At the PBEsol level, InAg8 [#139] shows an atomic volume of 17 Å³/atom.
At the GFN1-xTB (tight binding) level, WSi3C4 [#160] shows an atomic volume of 12 Å³/atom.
At the GFN1-xTB (tight binding) level, Ag8Si [#139] shows an atomic volume of 18 Å³/atom.
According to rVV10, ScSbSe3 [#11] (+0.8% biaxial strain in the (001) plane) has an atomic volume of 27 Å³/atom.